Calculated properties

According to PBEsol, MoKRbCl4Br2 in C2, No. 5 (uniaxial [001] strain of +2.4%) has a net magnetic moment of 0.22 μB/atom.
According to PET-OMat-S (machine-learned potential), Ca2IrPdZn in Imm2 has a lowest optical phonon at the zone centre (negative if imaginary) of 101.2 cm⁻¹.
According to HSE06, LuLaGeN2O2 in P3m1, No. 156 has a volume of 16.6 Å³/atom.
At the HSE06 level, Au4Ni in I4/mmm, No. 139 shows a density of states within about 0.2 eV of the Fermi level of 0.324 states/eV per atom.
According to PBEsol, FeMn6Pd in Pmm2 has a density of states within about 0.2 eV of the Fermi level of 1.308 states/eV per atom.
At the HSE06 level, Zr3HfS6Se2 in R-3m, No. 166 (with the lattice vectors of TiZr3S6Se2) shows a calculated band gap of 0.70 eV.
At the MACE-MPA-0 (machine-learned potential) level, VW5Sn2 in P-4m2 shows a shear modulus (Hill average) of 100.2 GPa, a Young's modulus (Hill average) of 268.8 GPa, an elastic constant C11 of 505.2 GPa, an elastic constant C12 of 181.7 GPa, an elastic constant C13 of 169.7 GPa and an elastic constant C33 of 479.5 GPa.
According to EAM (force field), Cu5NiPt4 in P4/mmm, No. 123 ((001) in-plane biaxial strain of -1%) (remark: doubtful: it relaxed to a cell whose proportions differ from the given one's by over 8%) has an energy relative to the unstrained cell of 1.121 meV/atom and a mean in-plane stress, positive in tension of -1.478 GPa.